1. amorphous oxide with a metal composition of In:Ga:Zn = 2:1:3, In atom (with a share of the trapped electrons; neighbours O at 2.07, 2.21, 2.27 and 2.46 Å; nearest metal Zn at 2.55 Å; 1.76 Å from the defect) at an O vacancy (charge 0; the missing O was bonded to 1 In and 2 Zn; nearest metals Zn at 1.2 Å, In at 1.8 Å, Zn at 2.5 Å, Zn at 3.3 Å and Zn at 3.3 Å): HSE06 on r2SCAN geometries (remark: such values missed their lab check, which had only other elements; a learned potential made the glass; the sign means little, as η is near 1) QCC C_Q for In-115 414 MHz, EFG asymmetry parameter η 0.91
2. clean AlN(10-10), reaction C3H8(g) → CH(CH3)2* + H* (dissociative adsorption; CH(CH3)2 goes to the Al atom and H to the N atom) at two bonded surface atoms (bare Al and bare N), 1.23 nm² cell: rev-vdW-DF2//r2SCAN+rVV10 (remark: not checked against measurements) ΔE_ads before reaction (negative if bound) -0.50 eV, product energy referenced to the separated reactants -1.44 eV
3. cyclo[C(CH(CH3)2)CHCHC(CH3)(O)CHCH]* + O* → cyclo[C(C(CH3)2)CHCHC(CH3)(O)CHCH]* + OH* on Ru(10-11): r2SCAN+rVV10//rev-vdW-DF2 (remark: the same calculation in rev-vdW-DF2 missed its lab check; a lower path, on which other bonds change too, may exist; only an estimate, as no saddle converged) activation barrier with respect to the separately adsorbed reactants 1.49 eV
4. beta-Ga2O3 [C2/m], Li on Ga's site next to S on O's site, charge 0, on the Ga site with 4 O at 1.84 to 1.87 Å and the O site with 3 Ga at 1.84 to 1.94 Å, atom: O with 1 S at 1.73 Å, 1 Li at 1.88 Å and 1 Ga at 1.91 Å, 1.3 Å from the defect: PBEsol ΔSCF on r2SCAN geometries (remark: such values missed their lab check) O 1s binding energy shift with respect to the corresponding site in the pristine bulk 0.51 eV, O 1s core-level binding energy shift relative to the average over O sites in the perfect crystal 0.62 eV